HISS gives an O monovacancy in IGZO [P2/m, no. 10] (cation-ordered model, O sublattice site surrounded by 3 In + 1 Zn at 2.12 Å on average, spin moment 0 μB at charge +2 and 1 μB at charge +1, higher-energy local minimum at charge +2) (remark: one charge is never the lowest (negative U)) a ΔQ (+2/+1) of 4.13 amu^½ Å and a largest shift in atomic position between the relaxed +2 and +1 charge states of 0.22 Å.
LAK on r2SCAN geometries gives a Zn atom (bonded to 4 O at 1.91 to 2.12 Å) in non-crystalline In–Ga–Zn oxide with [In]:[Ga]:[Zn] = 2:2:1 (melt-quench model no. 3, without defects) (remark: such values missed their lab check; a learned potential made the glass) a C_Q (e²qQ/h) of ⁶⁷Zn of 21.3 MHz.
scalar-relativistic PBE0 predicts that a neutral B atom interacting with a neutral Al atom in vacuum (ΔE = E_pair − ΣE_atom, lowest electronic state identified) (remark: not checked against measurements) has an interatomic potential energy U(r) at r = 0.7 Å of 75.64 eV, an interatomic potential energy U(r) at r = 0.8 Å of 49.91 eV, an interatomic potential energy U(r) at r = 0.9 Å of 34.41 eV, an interatomic potential energy U(r) at r = 1 Å of 24.09 eV, an interatomic potential energy U(r) at r = 1.1 Å of 16.64 eV and an interatomic potential energy U(r) at r = 1.2 Å of 11.12 eV.
hybrid DFT (HSE06) gives an N atom (bonded to 1 H at 1.01 Å and 2 Si at 1.71 Å; 5.5 Å into the amorphous Si3N4 from the interface at the Ga face (0001) of GaN) in a stack of Si₃N₄/GaN (polar faces) (remark: one small model of the interface) an IAO-derived net atomic charge q(N) in the ground state of -1.04 e.
B3LYP-D4/C-PCM with 12 explicit outer waters gives SbF₅²⁻ (aq) (square pyramidal, singlet) an average Sb–F bond length of 2.129 Å, a number of H-bonds donated to outer-shell waters of 0.00 and a no. of H-bonds accepted from outer H₂O of 7.
rev-vdW-DF2//r2SCAN+rVV10 predicts that the reaction Hf(NMe2)4 → Hf(NMe2)3* + NMe2* (dissociative adsorption) on bare monoclinic HfO₂(1̄11) (1.31 nm² surface cell) (remark: r2SCAN+rVV10 missed its lab check on barriers; a higher saddle may lie on the way; other bonds change too; the saddle covers only a later part of the step) has an activation energy with respect to the adsorbed reactant of 1.05 eV, a saddle-point energy relative to the separated reactants of -2.11 eV and a reverse activation energy of 0.34 eV.
LAK on r2SCAN geometries predicts that a Zn atom (bonded to 4 O; 3.67 Å from the defect) at interstitial H (charge -1; as a hydroxyl; nearest metals Zn at 2.3 Å, Zn at 2.4 Å, Ga at 2.6 Å, Ga at 2.6 Å and Ga at 2.9 Å) in amorphous Ga-Zn oxide (Ga:Zn = 1:2) (remark: such values missed their lab check; a learned potential made the glass; metals trap two of the electrons, and in HSE06 such forms are almost never as stable as charge +1; the sign means little, as η is near 1) has a C_Q (e²qQ/h) of ⁶⁷Zn of 8.4 MHz.
RPBE//rev-vdW-DF2 predicts that formation of cyclo[CH₂CH₂CH₂CH₂CHCH]* and H* from cyclo[CH₂CH₂CH₂CH₂CH₂CH]* on the TiN(100) facet with N/Ti termination (remark: not checked against measurements) has a reaction energy with each species adsorbed separately of 0.70 eV.